monoclinic HfO2 (space group P21/c), C on O's site next to N on O's site, charge +1, on the O site with 3 Hf at 2.04 to 2.14 Å, atom: Hf with 5 O at 2.10 to 2.16 Å, 1 N at 2.12 Å and 1 C at 2.31 Å, 2.1 Å from the defect by HSE06 ΔSCF on r2SCAN geometries (remark: such values missed their lab check, which had only other elements; the frozen core may make Hf's shifts 10 to 20% too large) → Hf 4f core-electron binding energy shift (ΔCEBE) relative to the pristine lattice -0.49 eV